Calculated properties

Crystal  Space group  System  Theory  Remark  Smallest-magnitude principal value of the ⁷⁵As hyperfine tensor [MHz]  Intermediate-magnitude principal value of the ⁷⁵As hyperfine tensor [MHz]  ⁷⁵As principal hyperfine coupling constant of largest magnitude [MHz]
zinc-blende GaAs  F-43m  S on As's site next to interstitial H, charge +1, spin 1/2, about C3v symmetry, nucleus: As with 4 Ga at 2.42 to 2.45 Å, 4.57 Å from the atom with the most spin, mean of 3 alike  HSE06  this charge is never the stable one; the isotropic part lacks core polarization; in a test radical the isotropic part was over 25% off the all-electron value  7.58  10.7  51.0